Formula  System  Functional  Remark  Areal density of contacts from the film's Hf to the electrode's Mo [per nm²]  Shortest length of contacts from the film's Hf to the electrode's Mo [Å]  Mean length of contacts from the film's Hf to the electrode's Mo [Å]
orthorhombic (Pca2_1) HfO2(001) ferroelectric capacitor with Mo(110) electrodes at zero bias  8 cation planes thick, bcc Mo strained to fit the film, abrupt single-domain model, polarization counted from cubic fluorite, with 1/2 O added and 1/2 H added for each outermost cation at its top interface, polarized away from the top interface, at the interface that the polarization points away from  r²SCAN+rVV10  not checked against measurements  19.1  3.05  3.52